Simulation summary

Within r²SCAN-D4/SMD//B3LYP-D4, fluorinated SiO2 Si-F scission by H2O with H3PO4 as the assisting species (Si(OSiH3)3-F cluster, aq.) (3 further explicit waters, etchant at 1 mol/L, associative path) (remark: this method missed its lab check; a structure keeps a stray imaginary mode) is found to have a G(INT2, adduct) − G(separated reactants) at 25 °C of 54.7 kJ mol⁻¹.

Within PBE0-D3(BJ)/SMD//B3LYP-D4, acid hydrolysis of the Si–N bond in the silicon nitride cluster model SiF3-NHSiH3 by H3O⁺ in aqueous solution (3 further explicit waters, etchant at 1 mol/L, associative path) (remark: this method missed its lab check; a structure keeps a stray imaginary mode; probably too high, as the hydronium must stay beside the bond) is found to have a G(INT2, adduct) − G(separated reactants) at 25 °C of 5.0 kJ mol⁻¹.